When Mo3 Pt1 (Pm-3n) (with the lattice vectors of Nb3Pt) is calculated with DFT-r2SCAN (remark: doubtful: the average over energy may be far from the value at the Fermi level itself, and can even change the other way), the density of states within about 0.2 eV of the Fermi energy is 1.206 states/eV per atom.

When Mg1 Pd3 Sc2 (P4/mmm) is calculated with PET-OMat-S (machine-learned potential), the bulk elastic modulus is 98 GPa.

When Se1 Ti1 Y1 (P4/nmm) is calculated with TM, the formation energy is -1.09 eV/atom.

We ran MACE-MPA-0+D3(BJ) (machine-learned potential) on H2P2ZrO6 (P-3m1) and found that its formation energy is -2.31 eV/atom.

We ran OFR2 on Mn2 S4 Sn1 (Cmmm) and found that its magnetic moment is 0.00 Bohr magnetons per atom.

When As1 Ba1 Ge1 Rh2 (Fmm2) is calculated with DFT-PBEsol, the density of states within about 0.4 eV of the Fermi energy is 0.497 states/eV per atom.

When Ge1 In2 Ni3 (P6/mmm) ((11-20) biaxial strain, ε = -2.4%) is calculated with DFT-HSE06, the lowest optical-branch frequency at the BZ center (negative for an imaginary mode) is -38.22 1/cm.

We ran DFT-PBEsol on Cu1 Hf1 In1 Pd1 (F-43m) and found that its C44 is 80.01 GPa, its Hill-averaged Poisson ratio is 0.370, its longitudinal acoustic velocity (polycrystalline average) is 4.242 km s⁻¹, its transverse elastic wave velocity in the polycrystal is 1.927 km s⁻¹ and its θD from elastic constants is 254.1 K.